Simulation summary

* B2 CoFe [Pm-3m], at 7.5 GPa: DFT-PBE magnetic moment per atom 2.22 μ_B/atom [experiment: CoFe (Pm-3m) at ambient pressure: saturation moment per atom 2.42 μB (ordered alloy)]
* Mg7Ti [P-6m2]: AM05 magnetic moment per atom 0.17 μ_B/atom
* MnFe2Ni3 [P2/m], +3% biaxial strain in the (001) plane: DFT (r2SCAN) magnetic moment per atom 1.94 μ_B/atom
* FeIrMn2 [Fm-3m], +1% uniaxial strain along [001], other dimensions held: DFT-PBEsol magnetic moment per atom 1.76 μ_B/atom
* Ca2CoGe2O7 [P-421m]: DFT (r2SCAN) magnetic moment per atom 0.00 μ_B/atom
* TiVO₄ [P4̄2₁m], -3% uniaxial strain along [001]: hybrid DFT (HSE06) magnetic moment per atom 0.17 μ_B/atom
* Gd₂Au₂Al₆Si₃ [I4mm]: PBE+U magnetic moment per atom 1.12 μ_B/atom
* Li₄Co₃Ge [R32]: DFT-PBE magnetic moment per atom 0.37 μ_B/atom
* MnFeNi₂ [P4/mmm]: DFT-PBE magnetic moment per atom 1.53 μ_B/atom
* Co₅Pt₃Ni₂ [P4/mmm]: rSCAN magnetic moment per atom 1.23 μ_B/atom
* Fe₃Al₃Te₄O₄ [R3m]: DFT-PBEsol magnetic moment per atom 0.71 μ_B/atom
* CrWCuGa [P4mm], at 12 GPa: DFT (LDA) magnetic moment per atom 0.00 μ_B/atom
* SmCo₂Al₃ [P6/mmm], +1.5% biaxial strain in the (0001) plane: DFT-PBEsol magnetic moment per atom 1.03 μ_B/atom
* PrLuAgZn [P4mm]: WC (remark: doubtful) magnetic moment per atom 0.63 μ_B/atom
* Lu3Cr2Ge3 [Cmcm]: DFT-PBE magnetic moment per atom 0.00 μ_B/atom
* Sr₂RuNbO₆ [P4/mmm]: DFT-PBEsol magnetic moment per atom 0.07 μ_B/atom